## Ti2IrGe2 [#127]
r2SCAN results
lattice constant a: 6.287 Å
unit-cell parameter c: 3.939 Å
density: 9.240 g/cc
⟨d_NN⟩: 2.514 Å

## CuInSn [#216]
LAK results
heat of formation: 0.04 eV/atom

## Pb2NbTaO6 [P4/mmm]
MACE-MPA-0 (machine-learned potential) results
atomic volume: 13.9 Å³/atom

## FePt4AgGa2 [#123]
PBEsol results
remark: not the ground state
density of states within about 0.2 eV of the Fermi energy: 0.673 states/eV per atom
spin polarization near E_F: -62.85 %
maximum spin magnetic moment on a single atom: 2.992 μB
MAE per atom (> 0 for easy axis): -0.556 meV atom⁻¹
uniaxial magnetocrystalline anisotropy constant K_u (positive for easy axis): -6.114 MJ/m³
orbital moment m_orb of the most strongly magnetic element: 0.085 μB

## MnFe5Ni6 [#65]
MEAM (force field) results
compression modulus: 176 GPa

## MgCu5S5Se [#156], +0.75% (0001) biaxial strain
r2SCAN results
lattice constant a: 3.765 Å
unit-cell parameter c: 18.21 Å
density: 4.318 g/cc
⟨d_NN⟩: 2.269 Å
shortest Mg–neighbor distance in the first coordination shell: 2.377 Å
longest center-to-vertex distance in the Mg coordination polyhedron: 2.450 Å

## Sr3Cu2Zn2As4 [P-3m1], +2.4% biaxial strain in the (0001) plane
SevenNet-l3i5 (machine-learned potential) results
strain energy E_s: 9.469 meV atom⁻¹
mean in-plane stress σ_∥ (positive = tensile): 2.673 GPa

## Fe6Cu3PdNi2 [#123]
PBEsol results
density of states within about 0.4 eV of the Fermi energy: 0.816 states/eV per atom
spin polarization near E_F: -48.60 %
maximum spin magnetic moment on a single atom: 2.713 μB

## YbNi2Ge2 [I4/mmm], +3% uniaxial strain along [001], other dimensions held
r2SCAN results
⟨d_NN⟩: 2.502 Å
shortest Ni–neighbor distance in the first coordination shell: 2.345 Å
longest center-to-vertex distance in the Ni coordination polyhedron: 2.345 Å

## 1T-niobium diselenide, [11-20] axis strained uniaxially by +2.4%
N12-SX results
density of states within about 0.2 eV of the Fermi energy: 0.472 states/eV per atom
⟨v_F⟩: 5.990 10⁵ m/s

## TiNi5As [#123]
HSE06 results
computed band gap: 0.00 eV

## LaCr2AlO6 [R3]
r2SCAN+rVV10 results
remark: not the ground state; doubtful
electron effective mass m*: 1.57 m_e

## Ti3Fe4Sn [#123], at the lattice parameters of Ti3Fe4Ga
r2SCAN results
density of states within about 0.2 eV of the Fermi energy: 0.222 states/eV per atom

## ruthenium(IV) oxide [#12]
HISS results
remark: doubtful
computed minimum vertical band gap: 1.296 eV

## Sb2RuFeO6 [#8], [100] axis strained uniaxially by -4.5%
r2SCAN results
longest center-to-vertex distance in the Ru coordination polyhedron: 2.108 Å
mean ε_trans: 1.373 %

## Mo3Co3Cu [#160], under 4 GPa pressure
N12 results
total magnetic moment per atom: 0.25 μB per atom